Calculated properties

clean InN(0001) with a 2×2 In-adatom reconstruction, reaction HCl(g) → Cl* + H* (dissociative adsorption; Cl goes to the In adatom and H to the In rest atom) at an adatom and the nearest rest atom (bare In and bare In), 1.30 nm² slab cell by r2SCAN+rVV10 → R(Cl-In) in the transition-state geometry, new bond 2.86 Å, R(H-In) in the transition-state geometry, new bond 2.41 Å, transition-state interatomic distance of the Cl–H bond broken in the reaction 1.43 Å, lower bound on the imaginary frequency of the transition state 148 cm^-1
the reaction H2* → 2 H* on Si-terminated PtSi(011) (axes b < a < c) precovered with 5.1 CH3 per nm², 1.58 nm² cell by r2SCAN+rVV10//rev-vdW-DF2 (remark: not checked against measurements) → reaction energy relative to isolated adsorbed species, without coadsorbate interactions 0.01 eV
Ta2AlC (space group P63/mmc), Si diffusion by exchange with a vacancy, occupying the Al lattice site, associated with a missing Al atom by HSE06 on r2SCAN geometries (remark: not checked against measurements; a hybrid on so coarse a k-mesh is unreliable in a metal; activation energies built on it missed their lab check) → migration energy in the (001) plane 0.75 eV
monoclinic gallium oxide, Ge(Ga)–N(O) center, charge +1, spin 1/2, on the Ga site with 4 O at a mean 1.84 Å and the O site with 3 Ga at a mean 1.87 Å, about C1 symmetry, nucleus: Ga with 4 O at 1.83 to 1.86 Å, 3.42 Å from the atom with the most spin by HSE06 → spin density integrated over the atom's Voronoi cell -0.001 electrons, spin-up minus spin-down p occupation in the atom's PAW sphere -0.001 electrons
P substituting for Si, plus added H, near the interface of the HfO2/SiO2 stack on Si0.75Ge0.25(001) strained to Si, 7.3 Å beneath interface 1 in Si0.75Ge0.25, upper (001) Si0.75Ge0.25–SiO2 interface by HISS (remark: one site in one model; the passivant doesn't stay bonded at the defect; not checked against measurements) → binding energy of H in the p-type limit (EF at the Si0.75Ge0.25 VBM, free-atom reference, positive if bound) 0.96 eV
dissociation of adsorbed HCOOH into adsorbed COOH and H on F-precovered Mo(321) (10.8 F atoms per nm²), simulation cell of 1.11 nm² in the surface plane by harmonic transition-state theory on RPBE//rev-vdW-DF2 (remark: any barrier to entering the layer is left out) → log10 of the reactive sticking coefficient at 300 °C, neglecting site blocking by the layer -14.5
CH2CCHC* dissociation to CH2C* + CHC* on Ni2Al3(10-11)-Al by r2SCAN+rVV10//rev-vdW-DF2 (remark: the same calculation in rev-vdW-DF2 missed its lab check) → energy barrier for the surface reaction from the adsorbed initial state 1.66 eV
4H-SiC (space group P63mc), Cl on C's site next to interstitial N, 4H polytype, charge -1, spin 1/2, on the hexagonal site of C, about Cs symmetry by HSE06 → total spin population on the C atoms 0.37 electrons, total spin population on the Cl atoms 0.01 electrons, total spin population on the N atoms 0.00 electrons, total spin population on the Si atoms 0.61 electrons
yttrium in place of an nickel atom in amorphous Ni50Zr50, site-averaged by RPBE on r2SCAN geometries (remark: not checked against measurements; a learned potential made the glass; only 1 site gave a value; sites were chosen for an easy hop of the host's atom) → dopant–vacancy pair binding energy, adjacent Ni vacancy, positive if attractive 0.12 eV, vacancy-mediated migration barrier into an adjacent Ni vacancy 0.14 eV
amorphous indium gallium zinc oxide with an atomic ratio of In:Ga:Zn = 1:3:2, Ga atom (bonded to 5 O; 3.73 Å from the defect) at an O vacancy (charge 0; the missing O was bonded to 1 In and 2 Ga; nearest metals Ga at 1.6 Å, Ga at 1.8 Å, In at 2.5 Å, Ga at 3.0 Å and Zn at 3.2 Å) by LAK on r2SCAN geometries (remark: such values missed their lab check; a learned potential made the glass) → gallium-71 quadrupolar coupling C_Q 6.3 MHz
amorphous indium gallium zinc oxide with an atomic ratio of In:Ga:Zn = 5:1:6, O atom (bonded to 1 In and 3 Zn; 3.39 Å from the defect) at interstitial H (charge +1; as a hydroxyl; nearest metals In at 2.6 Å, In at 2.7 Å, In at 2.7 Å, Zn at 2.9 Å and Ga at 2.9 Å) by r2SCAN (remark: not checked against measurements; a learned potential made the glass; includes a lasting rearrangement of the glass; without the cell's charged background, about 0.2 eV higher per unit of positive charge; with the core hole its sign may differ) → O 1s binding energy shift in the initial-state approximation, relative to the O mean in the pristine film 0.34 eV, O 1s binding energy shift in the initial-state approximation, relative to the same atom without the defect 0.15 eV
diamond-cubic Ge (space group Fd-3m), W on Ge's site, at the measured lattice, charge -1, spin 1/2, about D2d symmetry, nucleus: W with 4 Ge at 2.44 to 2.45 Å, part of the defect and with the most spin by HSE06 (remark: transition-metal guests' couplings missed their lab check; much of the isotropic part may be the PAW potential's error; the PAW potential made test molecules' isotropic parts too large; the orbital term is left out, and may be large; the isotropic part lacks core polarization; in a test radical the isotropic part was over 25% off the all-electron value) → A_iso(¹⁸³W) -40.0 MHz
BHF2* → BHF* + F* on Rh(100) by optB88-vdW//rev-vdW-DF2 (remark: the same calculation in rev-vdW-DF2 missed its lab check; the path may rise further; only an estimate, as no saddle converged; further bonds break past the saddle; the top lies below the separated reactants or products) → energy barrier for the surface reaction from the adsorbed initial state 0.00 eV, transition-state energy referenced to the vapor-phase reactant -0.14 eV
Ir(111), with a quarter layer of O in fcc hollows (2×2), Cl atom (bonded to Nb, and to Ir of the surface; one of 2 alike) of intact adsorbed NbCl5, coverage 0.98 per nm² by PBEsol ΔSCF on r2SCAN+rVV10 geometries (remark: not checked against measurements; partly dissociated, with a bond stretched by over 18%; at best metastable, as a reacted form is lower; a bond of the surface opens) → ΔEB(Cl 2p3/2) + Φ(adsorbate-free surface), relative to the average over 5 Cl bonded to Nb in gaseous NbCl5 -2.20 eV
calcium-doped monoclinic Hf0.5Zr0.5O2, S.G. P21/c, 3.12% cation-site doping, O-site vacancies 1.56% compensating and 1.56% uncompensated, fully relaxed, single Zr16Hf15CaO62 SQS by r2SCAN+rVV10 → mean Born effective charge on Ca atoms 2.65 e, mean Born effective charge on Hf atoms 5.17 e, mean Born effective charge on Zr atoms 5.10 e, mean Born effective charge on O atoms -2.61 e
amorphous indium gallium zinc oxide with an atomic ratio of In:Ga:Zn = 1:2:1, Ga atom (bonded to 5 O at 1.86 to 2.11 Å), defect-free, melt-quenched sample 7 by HSE06 on r2SCAN geometries (remark: such values missed their lab check; a learned potential made the glass) → gallium-71 quadrupolar coupling C_Q -21.6 MHz
bare Ag(111), ordered monolayer of the sulfonic acid C4H10O3S (R-SO3H → RSO3* + ½ H2, R = butyl), 3.47 molecules per nm², 1 per cell by r2SCAN+rVV10 on rev-vdW-DF2 geometries (remark: this kind of calculation missed its lab check; such changes were mostly too negative) → work function change upon coating -0.71 eV
hydroxylated α-cristobalite SiO2(101) (single silanols, 4.9 OH/nm²), band of the O-H stretch of hydrogen-bonded OH bonded to Si (the lower in wavenumber of 2 such; one mode per cell) at the reacting site after the step O-H* + SiMe3(NEt2) → O-SiMe2(NEt2)* + CH4, lateral cell size 1.6 nm² by rev-vdW-DF2 (remark: such values missed their lab check in r2SCAN+rVV10; the product may have lower forms) → harmonic vibrational frequency 2322 cm^-1
wurtzite CdS (P63mc) with Br on 6.25% of the S sites (1.2×10²¹ cm⁻³), periodic array of neutral dopants, at the undoped r2SCAN+rVV10 lattice, no spin-orbit coupling by r2SCAN (remark: the same calculation in HSE06 missed its lab check) → Fermi energy measured from the top of the valence band 2.912 eV, upward shift of the absorption onset energy 1.482 eV, electron optical effective mass 0.515 mₑ, unscreened free-carrier plasma energy 1.83 eV
conversion of surface-bound Al(CH3)3 and WOF4 into surface-bound Al(CH3)3F and WOF3 on W(110) by harmonic transition-state theory on r2SCAN+rVV10//rev-vdW-DF2 (remark: the same calculation in rev-vdW-DF2 missed its lab check on barriers; a pose with a barely broken bond is lower; further bonds break past the saddle) → 300 °C reverse rate constant per site at unit coverages, log10(k/s⁻¹) 4.7
H/WSi2(112) (tetragonal, Si termination, Cl precoverage 8.0 nm⁻²), simulation cell of 1.24 nm² in the surface plane by r2SCAN+rVV10//rev-vdW-DF2 (remark: the same calculation in rev-vdW-DF2 missed its lab check on clean surfaces; the surface itself rearranges; the layer rearranges into a lower form than its reference; may include a further rebuilding of the surface) → ΔEf (vs. H2(g)) 0.00 eV, change in adsorption energy relative to the clean surface (positive = weaker binding) 0.68 eV
HF2⁻-induced splitting of MoO2(OH)-OMoO2OH (MoO3 model cluster) at its Mo–O bond under aqueous conditions, 3 added explicit waters, c(etchant) = 1 mol/L, via initial addition of the new group to the metal by ωB97M-V/SMD//B3LYP-D4 (remark: this method missed its lab check; includes the metal's uptake of water; the metal may hold too few waters; forms with a further bridge, which can be much lower, were left out) → free energy of the product complex with respect to the isolated reactants at 25 °C -40.8 kJ/mol
titanium (space group P63/mmc), Os diffusion by exchange with a vacancy, occupying the Ti lattice site, associated with a missing Ti atom by optB86b-vdW on r2SCAN geometries (remark: not checked against measurements) → solute–vacancy binding energy (positive = attractive) 0.30 eV
one adsorbed Au atom on a (111)-oriented Ni substrate compressed by 1.5% along both in-plane directions by r2SCAN+rVV10 (remark: this method missed its lab check on metal adatoms) → Eb of the adatom relative to the free atom (negative = bound) -3.539 eV